Within r2SCAN+rVV10, La4BiCl5 [C2/m] is found to have an E_f of -2.08 eV per atom.

Within r2SCAN meta-GGA, CsRb4K3F8 [R-3m] is found to have an E_f of -2.87 eV per atom.

Within r2SCAN meta-GGA, LiErSn [P6_3mc, hexagonal] is found to have an E_f of -0.73 eV per atom.

Within r2SCAN meta-GGA, Na2TmWO4(PO4) [Ibca, orthorhombic] is found to have an E_f of -2.78 eV per atom.

Within r2SCAN+rVV10, (C10H10N2I)(PF6) [C2/m, monoclinic] is found to have an E_f of -0.70 eV per atom.

Ca8AuSn2 [C2/m, monoclinic] was studied in r2SCAN meta-GGA, where its E_f equals -0.55 eV per atom.

Within r2SCAN meta-GGA, ScNi4Zn [F-43m, cubic] is found to have an E_f of -0.38 eV per atom.

TiPdCu [I4mm] was studied in r2SCAN meta-GGA, where its E_f equals -0.44 eV per atom.

Within r2SCAN meta-GGA, ScHf2Pd4Si4 [Immm, orthorhombic] is found to have an E_f of -0.90 eV per atom.

KFeCl3 [C2/m, monoclinic] was studied in r2SCAN+U+rVV10, where its E_f equals -1.60 eV per atom.

Pd7InBi2 [I4/mmm] was studied in r2SCAN meta-GGA, where its E_f equals -0.32 eV per atom.

Ra5SrS6 [C2/m, monoclinic] was studied in r2SCAN+rVV10, where its E_f equals -2.30 eV per atom.